According to r2SCAN meta-GGA, B20 chromium monosilicide (remark: the magnetic order is undecided) has a maximum local magnetic moment of 2.05 μB, a magnetization of 0.28 T, an abs((N_↑ − N_↓)/(N_↑ + N_↓)) at EF of 6 % and an energy by which FM order is favored over the best competing order of -20 meV per magnetic atom.